First-principles data

We ran DFT (r2SCAN) on FeTi2Si2 (P4/mbm) (remark: doubtful) and found that its formation energy per atom is -0.66 eV atom⁻¹.

We ran rSCAN on rhombohedral NbPt (R3̄m, no. 166) (remark: doubtful: it includes the strain energy of another functional's geometry) and found that its formation energy per atom is -0.36 eV atom⁻¹.

When orthorhombic TiCu₆Al₅ (Cmmm, no. 65) is calculated with r²SCAN+rVV10+SOC, the formation energy per atom is -0.21 eV atom⁻¹.

When Cd2STe (R3m) (R3m order with 12% unlike pairs) is calculated with hybrid DFT (HSE06), the formation energy per atom is -0.62 eV atom⁻¹.

In the lab, SiO2 (P3221) shows a formation enthalpy of -910.94 kJ/mol (alpha, 298 K). We ran hybrid DFT (HSE06) on quartz (silicon dioxide) (P3₂21, no. 154) (remark: doubtful: it includes the strain energy of another functional's geometry) and found that its formation energy per atom is -2.92 eV atom⁻¹.

We ran MACE-MPA-0 (machine-learned potential) on monoclinic K₂NaLiPbO₄ (Cm, no. 8) and found that its formation energy per atom is -1.41 eV atom⁻¹.

When Sr3Al2SnGe (Imm2) is calculated with PET-OMat-S (machine-learned potential), the formation energy per atom is -0.50 eV atom⁻¹.

When HgZnSeTe (Cc) is calculated with PET-OMAD-S (machine-learned potential), the formation energy per atom is -0.34 eV atom⁻¹.

In experiments on AlSb (zincblende, F-43m), the formation enthalpy is -50.2 kJ/mol, or -0.26 eV/atom (300 K). When orthorhombic aluminum antimonide (AlSb) (Cmcm, no. 63) is calculated with hybrid DFT (HSE06) (remark: doubtful: it includes the strain energy of another functional's geometry), the formation energy per atom is -0.02 eV atom⁻¹.

Experiment gives CrSi2 (P6222) a formation enthalpy of -23 kcal/mol (298 K). We ran WC on orthorhombic chromium disilicide (CrSi₂) (Fddd, no. 70) and found that its formation energy per atom is -0.38 eV atom⁻¹.

When Ni6Ag2Sn4BiSb (P1) is calculated with DFT (r2SCAN), the formation energy per atom is -0.05 eV atom⁻¹.

We ran optB88-vdW on orthorhombic Zn₂CdS₃ (Cmc2₁, no. 36) (remark: doubtful: it includes the strain energy of another functional's geometry) and found that its formation energy per atom is -0.87 eV atom⁻¹.

When Rb2Sc2Bi2S (I4/mmm) is calculated with DFT (r2SCAN) (remark: doubtful: it includes the strain energy of another functional's geometry), the formation energy per atom is -1.16 eV atom⁻¹.

We ran WC on hexagonal AuAg₂Sn₃ (P6₃/mmc, no. 194) (remark: doubtful: it includes the strain energy of another functional's geometry) and found that its formation energy per atom is -0.10 eV atom⁻¹.

When Co7Sn (Fm-3m) is calculated with SCAN (remark: doubtful: it includes the strain energy of another functional's geometry), the formation energy per atom is 0.05 eV atom⁻¹.

We ran DFT (PBEsol) on monoclinic CaSbO₃ (C2/m, no. 12) and found that its formation energy per atom is -2.13 eV atom⁻¹.

When trigonal Ru₂BiO₆ (P3̄1m, no. 162) is calculated with DFT (r2SCAN), the formation energy per atom is -1.14 eV atom⁻¹.

We ran DFT (PBEsol) on GeSn8C3 (P3m1) and found that its formation energy per atom is 0.55 eV atom⁻¹.

We ran SevenNet-0 (machine-learned potential) on Hf3Co2Pt2Si5 (Pmm2) and found that its formation energy per atom is -0.73 eV atom⁻¹.

We ran DFT-LDA on tetragonal Ba₂Sc₂O₅ (P4/mmm, no. 123) (remark: doubtful: it includes the strain energy of another functional's geometry) and found that its formation energy per atom is -3.45 eV atom⁻¹.

We ran SevenNet-l3i5 (machine-learned potential) on monoclinic Sc₂CoGaGe (C2/m, no. 12) and found that its formation energy per atom is -0.70 eV atom⁻¹.

When cubic Hf₃Al (Pm3̄n, no. 223) is calculated with DFT (PBEsol), the formation energy per atom is -0.16 eV atom⁻¹.

We ran r²SCAN+rVV10 on tetragonal Ba₂SnGeO₆ (P4/mmm, no. 123) and found that its formation energy per atom is -2.48 eV atom⁻¹.

We ran r²SCAN+rVV10 on PbPt2S3Se3 (Cm) (remark: doubtful: it includes the strain energy of another functional's geometry) and found that its formation energy per atom is -0.38 eV atom⁻¹.

When ZrCu4Ga (F-43m) is calculated with DFT-LDA, the formation energy per atom is -0.17 eV atom⁻¹.

When tetragonal La₂Cu₂O₅ (P4₂/m, no. 84) is calculated with BEEF-vdW, the formation energy per atom is -2.21 eV atom⁻¹.

When trigonal Zr₃TaSn₂ (P3̄m1, no. 164) is calculated with WC (remark: doubtful: it includes the strain energy of another functional's geometry), the formation energy per atom is -0.39 eV atom⁻¹.

When tetragonal NaMgAsO₄ (I4̄, no. 82) is calculated with SevenNet-0 (machine-learned potential), the formation energy per atom is -1.95 eV atom⁻¹.

When Pd2Se3 (Cmcm) is calculated with hybrid DFT (HSE06) (remark: doubtful: it includes the strain energy of another functional's geometry), the formation energy per atom is -0.45 eV atom⁻¹.

We ran MACE-MPA-0 (machine-learned potential) on monoclinic RbScI₄O₁₂ (C2, no. 5) and found that its formation energy per atom is -1.17 eV atom⁻¹.

We ran rVV10 on C10ZnMn2O10 (P-1) and found that its formation energy per atom is -0.86 eV atom⁻¹.

We ran hybrid DFT (HSE06) on hexagonal YZnPb (P6₃/mmc, no. 194) (remark: doubtful: it includes the strain energy of another functional's geometry) and found that its formation energy per atom is -0.55 eV atom⁻¹.